Simulation summary

Crystal & Symmetry & Case & Method & Remark & Result & lab value \\
\hline
hexagonal AlVO₄ (aluminium vanadate) & P6₃mc, No. 186 & constrained to the AlPO₄ lattice & HSE03 & - & computed lowest direct band-gap energy E_dir 5.220 eV & - \\
B1 mercuric sulfide & - & constrained to the CdS lattice & revPBE & - & electronic density of states near the Fermi level (within about 0.2 eV) 0.394 states/eV per atom; ⟨vF⟩ 4.810 10⁵ m/s; GH 24.08 GPa; polycrystalline Young's modulus (Hill) 65.98 GPa; C44 21.43 GPa; vt (polycrystal) 1.622 km/s & unstrained HgS (cinnabar, P3121): transverse speed of sound = 1.27 km/s \\
tetragonal ordered PbZr₀.₅Ti₀.₅O₃ & I4/m, No. 87 & - & DFT (PBEsol) & - & ΔEf -2.46 eV/atom & - \\
tetragonal ordered SnCd₀.₅Zn₀.₅O₂ & P4/mmm, No. 123 & - & DFT (PBEsol) & - & volume 13.8 A^3/atom & - \\
orthorhombic Ti₃Nb₂C₂N₃ & Imm2, No. 44 & -2.25% biaxial strain parallel to (001), zero out-of-plane strain & r2SCAN meta-GGA & - & electronic density of states near the Fermi level (within about 0.2 eV) 0.377 states/eV per atom; strain energy per atom 24.96 meV/atom; half-trace of the in-plane stress tensor (compression negative) -17.79 GPa & - \\
orthorhombic SnSi₅ & Imm2, No. 44 & at p = 1.5 GPa & optB86b-vdW & - & volume 22.0 A^3/atom & - \\
HfNBr (hafnium nitride bromide) & - & 2D slab, isotropic in-plane strain of +2% & DFT (PBE) & - & computed lowest direct band-gap energy E_dir 1.980 eV & - \\
WC-type vanadium mononitride & - & +1% uniaxial strain parallel to [11̄00] & DFT (PBEsol) & - & lattice constant a 2.731 Å; c-axis length 2.620 Å; D_calc 6.413 g/cm^3; avg. NN distance rNN 2.043 Å; minimum first-shell coordination distance d_min of V 2.043 Å; longest center-to-vertex distance in the V coordination polyhedron 2.052 Å & unstrained VN (Fm-3m): density = 6 g/cm³ \\
hexagonal ScNbN₂Br₂ & P6̄m2, No. 187 & - & DFT (PBEsol) & - & ΔEf -0.90 eV/atom & - \\
orthorhombic WHfO₄ & Cmmm, No. 65 & +2.4% biaxial strain parallel to (001) & DFT (PBE) & - & longest center-to-vertex distance in the W coordination polyhedron 2.078 Å; strain perpendicular to the (001) plane -2.578 % & - \\
orthorhombic Ti₂CN & Pmm2, No. 25 & +1.2% biaxial strain parallel to (100) & PW91 & - & electronic density of states near the Fermi level (within about 0.2 eV) 0.741 states/eV per atom; ⟨vF⟩ 2.222 10⁵ m/s & - \\
trigonal NbSi₅C₆ & P3m1, No. 156 & - & MACE-MPA-0 (machine-learned potential) & doubtful: the cell is unstable against strain in DFT & K0 201 GPa & - \\
orthorhombic ordered Ge₀.₃₇₅Si₀.₆₂₅ & Cmm2, No. 35 & +1.6% uniaxial strain parallel to [010] & DFT (PBEsol) & without LO-TO splitting & ω_max(Γ) 481 cm⁻¹ & - \\
ZrGeO4 & Cmmm & - & DFT (PBEsol) & - & K0 208 GPa & ZrGeO4 (I41/a): bulk modulus = 238 GPa \\
trigonal ordered AlP₀.₅Sb₀.₅ & P3m1, No. 156 & -0.5% uniaxial strain parallel to [112̄0] & r2SCAN meta-GGA & - & lowest Γ-point phonon frequency excluding acoustic modes (imaginary reported as negative) 76.05 cm⁻¹ & - \\
tetragonal Ti₂TaC₂N & I4mm, No. 107 & - & PET-OMat-S (machine-learned potential) & - & C44 150.6 GPa & - \\